Calculated properties

With r²SCAN, we obtain for the Ta_Cu-O_i pair in cubic Cu (space group Fm-3m, No. 225) (periodic simulation cell of 108 sites) (remark: not checked against measurements) a binding energy (of the most stable configuration found, positive if they attract) of 1.006 eV.

Calculations on single Rh atom on free-standing monolayer 1H-TaS2 with a single Ta vacancy with RPBE on rev-vdW-DF2 geometries (remark: the same calculation in r2SCAN+rVV10 missed its lab check) yield a binding energy (at its deepest site, against the free atom, positive if bound) of 9.02 eV, an energy relative to the free atom (at the transition state for passing through) of -5.25 eV, an energy relative to an adatom on the pristine sheet (at its deepest site) of -5.52 eV and an energy relative to an adatom on the pristine sheet (at the transition state for passing through) of -1.75 eV.

Calculations on a single Zr atom on free-standing graphene with a divacancy whose rim is decorated with one H on each of its 4 atoms with HSE06+rVV10 on r²SCAN+rVV10 geometries (remark: the same calculation in r2SCAN+rVV10 missed its lab check; a lower state that displaces an atom of the sheet isn't counted) yield a binding energy (at its deepest site, against the free atom, positive if bound) of 3.80 eV and an energy relative to an adatom on the pristine sheet (at its deepest site) of -1.79 eV.

With r²SCAN+rVV10, we obtain for one Al atom on a free-standing octahedral (1T) PtSe2 monolayer missing one Se atom from its upper face (remark: this method missed its lab check; may not be converged) a binding energy (at its deepest site, against the free atom, positive if bound) of 4.81 eV, an energy relative to the free atom (at the transition state for passing through) of -2.18 eV, an energy relative to bulk Al (at its deepest site) of -1.07 eV, an energy relative to bulk Al (at the transition state for passing through) of 1.55 eV, an energy relative to an adatom on the pristine sheet (at its deepest site) of -2.88 eV and an energy relative to an adatom on the pristine sheet (at the transition state for passing through) of -0.25 eV.

Calculations on single Zn adatom on suspended monolayer 1H (trigonal prismatic) MoS2 with one Mo site occupied by Re with RPBE on r²SCAN+rVV10 geometries (remark: the same calculation in r2SCAN+rVV10 missed its lab check) yield a binding energy (at its deepest site, against the free atom, positive if bound) of -0.15 eV, an energy relative to the free atom (at the transition state for passing through) of 5.05 eV, an energy relative to an adatom on the pristine sheet (at its deepest site) of 0.00 eV and an energy relative to an adatom on the pristine sheet (at the transition state for passing through) of 4.90 eV.

Calculations on 1H-WS2 monolayer, free-standing, with one top-side S point vacancy and one V atom with RPBE on r²SCAN+rVV10 geometries (remark: the same calculation in r2SCAN+rVV10 missed its lab check) yield a binding energy (at its deepest site, against the free atom, positive if bound) of 3.34 eV, an energy relative to the free atom (at the transition state for passing through) of 1.06 eV, an energy relative to an adatom on the pristine sheet (at its deepest site) of -1.80 eV and an energy relative to an adatom on the pristine sheet (at the transition state for passing through) of 2.61 eV.

With RPBE on r²SCAN+rVV10 geometries, we obtain for single Ti adatom on a free-standing pristine 1T-PtSe2 monolayer (remark: the same calculation in r2SCAN+rVV10 missed its lab check) a binding energy (at its deepest site, against the free atom, positive if bound) of 5.44 eV.

With rev-vdW-DF2 on r²SCAN+rVV10 geometries, we obtain for lone palladium atom on a free-standing one-layer 1H-MoTe2 membrane with one missing Te atom in the top face (remark: the same calculation in r2SCAN+rVV10 missed its lab check) a binding energy (at its deepest site, against the free atom, positive if bound) of 4.43 eV, an energy relative to the free atom (at the transition state for passing through) of -1.18 eV, an energy relative to an adatom on the pristine sheet (at its deepest site) of -1.90 eV and an energy relative to an adatom on the pristine sheet (at the transition state for passing through) of 1.35 eV.

With r²SCAN+rVV10 on rev-vdW-DF2 geometries, we obtain for isolated Cd atom on a suspended pristine 1H-TaS2 monolayer (remark: this method missed its lab check; noisy, as this method makes the sheet falsely magnetic) a binding energy (at its deepest site, against the free atom, positive if bound) of 0.62 eV and an energy relative to the free atom (at the transition state for passing through) of 3.79 eV.

Calculations on one Au atom on substrate-free monolayer 1H-MoTe2 with an isolated O_Te point defect in the top Te sublayer with RPBE on r²SCAN+rVV10 geometries (remark: the same calculation in r2SCAN+rVV10 missed its lab check; a site away from the opening is lower) yield a binding energy (at its deepest site, against the free atom, positive if bound) of 0.64 eV and an energy relative to an adatom on the pristine sheet (at its deepest site) of 0.01 eV.

With rev-vdW-DF2 on r²SCAN+rVV10 geometries, we obtain for single Mn atom on suspended graphene with a hexavacancy (one C6 ring missing) whose 6 rim atoms are each saturated with one F (remark: the same calculation in r2SCAN+rVV10 missed its lab check; a lower state that displaces an atom of the sheet isn't counted) a binding energy (at its deepest site, against the free atom, positive if bound) of 0.49 eV and an energy relative to an adatom on the pristine sheet (at its deepest site) of -0.29 eV.

Calculations on one Ag atom on free-standing pristine monolayer h-BN, at 4% biaxial tension with HSE06+rVV10 on r²SCAN+rVV10 geometries (remark: the same calculation in r2SCAN+rVV10 missed its lab check) yield a binding energy (at its deepest site, against the free atom, positive if bound) of 0.19 eV and an energy relative to the free atom (at the transition state for passing through) of 7.62 eV.

With RPBE on r²SCAN+rVV10 geometries, we obtain for single Na atom on suspended 1H-MoS2 monolayer with a 21.8° 5-7 tilt grain boundary having S-S bonds (remark: the same calculation in r2SCAN+rVV10 missed its lab check) a binding energy (at its deepest site, against the free atom, positive if bound) of 1.94 eV, an energy relative to the free atom (at the transition state for passing through) of 1.45 eV, an energy relative to an adatom on the pristine sheet (at its deepest site) of -1.07 eV and an energy relative to an adatom on the pristine sheet (at the transition state for passing through) of 2.32 eV.

With r²SCAN+rVV10, we obtain for one Ti atom on free-standing monolayer 1H-WSe2 with one Se vacancy in the upper face (remark: this method missed its lab check) a binding energy (at its deepest site, against the free atom, positive if bound) of 4.94 eV, an energy relative to the free atom (at the transition state for passing through) of -1.23 eV, an energy relative to bulk Ti (at its deepest site) of -0.06 eV, an energy relative to bulk Ti (at the transition state for passing through) of 3.65 eV, an energy relative to an adatom on the pristine sheet (at its deepest site) of -3.39 eV and an energy relative to an adatom on the pristine sheet (at the transition state for passing through) of 0.32 eV.

Calculations on one Sc atom on free-standing graphene with a single C vacancy whose 3 rim atoms are replaced by N with HSE06+rVV10 on r²SCAN+rVV10 geometries (remark: the same calculation in r2SCAN+rVV10 missed its lab check; an electronic state is unsure) yield a binding energy (at its deepest site, against the free atom, positive if bound) of 5.97 eV and an energy relative to an adatom on the pristine sheet (at its deepest site) of -4.77 eV.

Calculations on the Mg_Al-O_i pair in cubic Al (space group Fm-3m, No. 225) (cell with 108 lattice sites, defect–defect distance 4.39 Å, 1 bridging host atom, O 4-fold coordinated to Al) with r²SCAN (remark: not checked against measurements; may not be converged with the k-mesh) yield a binding energy (positive if they attract) of 0.037 eV.

Calculations on one Au atom on free-standing monolayer 1T-SnS2 with one S vacancy in the upper face with RPBE on r²SCAN+rVV10 geometries (remark: the same calculation in r2SCAN+rVV10 missed its lab check) yield a binding energy (at its deepest site, against the free atom, positive if bound) of 2.03 eV, an energy relative to the free atom (at the transition state for passing through) of -0.34 eV, an energy relative to an adatom on the pristine sheet (at its deepest site) of -1.16 eV and an energy relative to an adatom on the pristine sheet (at the transition state for passing through) of 0.53 eV.

With rev-vdW-DF2 on r²SCAN+rVV10 geometries, we obtain for one Ag atom on free-standing pristine monolayer 1H-WSe2, at 2% biaxial tension (remark: the same calculation in r2SCAN+rVV10 missed its lab check) a binding energy (at its deepest site, against the free atom, positive if bound) of 0.59 eV and an energy relative to the free atom (at the transition state for passing through) of 2.91 eV.

Calculations on one Cr atom on a free-standing octahedral (1T) ZrS2 monolayer missing one S atom from its upper face with rev-vdW-DF2 on r²SCAN+rVV10 geometries (remark: the same calculation in r2SCAN+rVV10 missed its lab check) yield a binding energy (at its deepest site, against the free atom, positive if bound) of 3.04 eV, an energy relative to the free atom (at the transition state for passing through) of -0.51 eV, an energy relative to an adatom on the pristine sheet (at its deepest site) of -0.03 eV and an energy relative to an adatom on the pristine sheet (at the transition state for passing through) of 2.50 eV.

With rev-vdW-DF2 on r²SCAN+rVV10 geometries, we obtain for Li single atom + V_S(top) in free-standing GaS monolayer (remark: the same calculation in r2SCAN+rVV10 missed its lab check; a site away from the opening is lower) a binding energy (at its deepest site, against the free atom, positive if bound) of 2.17 eV and an energy relative to an adatom on the pristine sheet (at its deepest site) of -0.96 eV.

With rev-vdW-DF2 on r²SCAN+rVV10 geometries, we obtain for one Ni atom on substrate-free monolayer 1H-MoSe2 with an isolated O_Se point defect in the top Se sublayer (remark: the same calculation in r2SCAN+rVV10 missed its lab check) a binding energy (at its deepest site, against the free atom, positive if bound) of 3.01 eV and an energy relative to an adatom on the pristine sheet (at its deepest site) of 0.00 eV.

Calculations on lone platinum atom on a free-standing one-layer 1H-NbS2 membrane with one missing S atom in the top face with rev-vdW-DF2 (remark: the same calculation in r2SCAN+rVV10 missed its lab check) yield a binding energy (at its deepest site, against the free atom, positive if bound) of 5.78 eV, an energy relative to the free atom (at the transition state for passing through) of -3.52 eV, an energy relative to bulk Pt (at its deepest site) of 0.13 eV, an energy relative to bulk Pt (at the transition state for passing through) of 2.39 eV, an energy relative to an adatom on the pristine sheet (at its deepest site) of -1.51 eV and an energy relative to an adatom on the pristine sheet (at the transition state for passing through) of 0.75 eV.

With RPBE on rescaled r²SCAN geometries, we obtain for the Ti_Al-F_i pair in tetragonal CuAl2 (space group I4/mcm, No. 140) (theta phase, supercell of 96 atoms when defect-free) (remark: not checked against measurements; the interaction reaches far, so further shells and periodic images may matter) a binding energy (of the most stable configuration found, positive if they attract) of 0.155 eV.

With HSE06+rVV10 on r²SCAN+rVV10 geometries, we obtain for single Mn adatom on a free-standing pristine 1T-TiS2 monolayer (remark: the same calculation in r2SCAN+rVV10 missed its lab check) a binding energy (at its deepest site, against the free atom, positive if bound) of 2.92 eV and an energy relative to the free atom (at the transition state for passing through) of -0.58 eV.